Calculated properties

According to PBEsol, a neutral vacancy on the Zr sublattice (site 1 of 3) in C2SiZr (P3m1) (36 atoms/cell) (remark: doubtful: the moment doesn't fit the electron count, so bands are partly filled on this k-mesh) has a net μ_spin per cell of 1.872 Bohr magnetons and a maximum site-projected spin moment of 0.370 Bohr magnetons.

According to LAK, the (110) surface of anatase TiO2 (I41/amd) (6.7 Å film) has an electron affinity (EA) of 4.14 eV. Experimentally, TiO2 (anatase, I41/amd) has an electron affinity of 4.1 eV (conduction band minimum relative to vacuum).